First-principles data

CdInGaGeN4 in I-4 | r2SCAN | volume: 13.2 Å³ per atom
CsCuTeS7 in C2 | r²SCAN+rVV10 | volume: 28.1 Å³ per atom